Formula  Symmetry  Functional  Result
NbPd2Te3  P21/m  r2SCAN+rVV10  stiffness coefficient c11 43.2 GPa; stiffness coefficient c12 29.0 GPa; stiffness coefficient c13 28.5 GPa; stiffness coefficient c22 70.3 GPa; stiffness coefficient c23 34.3 GPa; stiffness coefficient c33 86.0 GPa
Li2TlPdBr6  P-1  r2SCAN+rVV10  hole effective mass at 22° from the normal to the bc plane 0.93 mₑ; hole effective mass mh* at 37° from [001] 3.0 mₑ; hole effective mass at 32° from the b axis 10 mₑ
K2Zn3AcF12  R-3m  r²SCAN  magnetic moment on the zinc atom 0.12 μB
Rb3Pd2O6  R-3  r²SCAN  average Bader charge of Rb 0.87 e; average Bader charge of Pd 1.49 e; average Bader charge of O -0.93 e
K2CdSnCl6  R3  r2SCAN+rVV10 shifted to the HSE06 gap  direct optical absorption onset E_onset at 1 μm⁻¹ 3.73 eV; calculated absorption onset energy minus bandgap 0.54 eV; direct optical absorption onset E_onset at 10 μm⁻¹ 3.75 eV; linear absorption coefficient (direct transitions, 589 nm) 0.00 per μm; ideal PCE at 0.5 μm absorber thickness (direct transitions only) 0.4 %
Cr4Si4O13  P-1  r2SCAN+U  electron effective mass along a 2.6 mₑ
Er2Cu(SO4)2(TeO3)2  P-1  r2SCAN+U  Vzz at the S nucleus -1.72 ×10²¹ V/m²; asymmetry parameter of the electric field gradient at S 0.84; modulus of the sulfur nuclear quadrupole coupling e²Qq/h 2.89 MHz; highest-frequency S NQR line 1.61 MHz
Cu5O4(AsO4)2  P-1  HSE  calculated direct gap Eg^dir 1.80 eV